According to ωB97M-V/SMD//B3LYP-D4 with no outer waters, the aqueous-phase complexation reaction Zr(OH)$_{4}$(H$_{2}$O)$_{2}$ + C$_{5}$H$_{8}$O$_{2}$ ⇌ Zr(C$_{5}$H$_{7}$O$_{2}$)(OH)$_{3}$(H$_{2}$O) + 2 H$_{2}$O (ligand, in any protonation state: acetylacetonate) (remark: not checked against measurements, and ωB97M-V/SMD's mean absolute error on binding constants is 8.1 log units) has a log10 of the equilibrium constant at 25 °C of 7.7 and a standard Gibbs energy of reaction at 25 °C of -43.7 kJ/mol.